According to phonons alone in r²SCAN, at 300 K, NaCaCu2As2 [P-3m1] has a mean free path of electrons at 300 K in r2SCAN of 20.1 nm. According to phonons alone in r²SCAN, at 300 K, hexagonal BaCu2 [P6/mmm, #191] has a mean free path of electrons at 300 K in r2SCAN of 12.6 nm. According to phonons alone in r²SCAN, at 300 K, cubic ScPd [Pm-3m, #221] has a mean free path of electrons at 300 K in r2SCAN of 7.7 nm. At the phonons alone in r²SCAN, at 300 K level, rhombohedral KZr3C2O2 [R-3m, #166] shows a mean free path of electrons at 300 K in r2SCAN of 13.7 nm. At the phonons alone in r²SCAN, at 300 K level, Ti2SiC MAX phase shows a mean free path of electrons at 300 K in r2SCAN of 7.8 nm. At the phonons alone in r²SCAN, at 300 K level, tetragonal Zr2ZnGa5 [I4/mmm, #139] shows a mean free path of electrons at 300 K in r2SCAN of 10.3 nm. According to phonons alone in r²SCAN, at 300 K, tetragonal ZrZn2Al [P4/mmm, #123] has a mean free path of electrons at 300 K in r2SCAN of 14.0 nm. At the phonons alone in r²SCAN, at 300 K level, tetragonal HfCuSiP [P4/nmm, #129] shows a mean free path of electrons at 300 K in r2SCAN of 21.6 nm. At the phonons alone in r²SCAN, at 300 K level, hexagonal Cu5Al [P-62m, #189] shows a mean free path of electrons at 300 K in r2SCAN of 24.3 nm. At the phonons alone in r²SCAN, at 300 K level, hexagonal V3IrB4 [P-6m2, #187] shows a mean free path of electrons at 300 K in r2SCAN of 5.2 nm. According to phonons alone in r²SCAN, at 300 K, tetragonal ZrSiS [P4/nmm, #129] has a mean free path of electrons at 300 K in r2SCAN of 26.7 nm. According to phonons alone in r²SCAN, at 300 K, tetragonal LaRh2B2C [I4/mmm, #139] has a mean free path of electrons at 300 K in r2SCAN of 10.1 nm. At the phonons alone in r²SCAN, at 300 K level, tetragonal Ti2MnB2 [P4/mbm, #127] shows a mean free path of electrons at 300 K in r2SCAN of 13.1 nm. At the phonons alone in r²SCAN, at 300 K level, tetragonal LaPdSb2 [P4/nmm, #129] shows a mean free path of electrons at 300 K in r2SCAN of 2.4 nm. According to phonons alone in r²SCAN, at 300 K, Ga3Al [Cm] has a mean free path of electrons at 300 K in r2SCAN of 17.5 nm. At the phonons alone in r²SCAN, at 300 K level, hexagonal Lu3NiZn3Ge2 [P-62m, #189] shows a mean free path of electrons at 300 K in r2SCAN of 6.5 nm. According to phonons alone in r²SCAN, at 300 K, tetragonal ZrNi2Al5 [I4/mmm, #139] has a mean free path of electrons at 300 K in r2SCAN of 13.7 nm. According to phonons alone in r²SCAN, at 300 K, MgRh4Al3 [P4/mmm] has a mean free path of electrons at 300 K in r2SCAN of 75.1 nm. At the phonons alone in r²SCAN, at 300 K level, tetragonal RbPt4Ge3 [P4/mmm, #123] shows a mean free path of electrons at 300 K in r2SCAN of 7.5 nm. At the phonons alone in r²SCAN, at 300 K level, Heusler ScPd2Al [Fm-3m] shows a mean free path of electrons at 300 K in r2SCAN of 5.6 nm. According to phonons alone in r²SCAN, at 300 K, γ-TiH [P42/mmc, #131] has a mean free path of electrons at 300 K in r2SCAN of 5.1 nm. According to phonons alone in r²SCAN, at 300 K, cubic Ca3SnH [Pm-3m, #221] has a mean free path of electrons at 300 K in r2SCAN of 7.9 nm. According to phonons alone in r²SCAN, at 300 K, hexagonal Nb5Si3B [P63/mcm, #193] has a mean free path of electrons at 300 K in r2SCAN of 4.5 nm. At the phonons alone in r²SCAN, at 300 K level, tetragonal ThCo2B2C [I4/mmm, #139] shows a mean free path of electrons at 300 K in r2SCAN of 10.0 nm.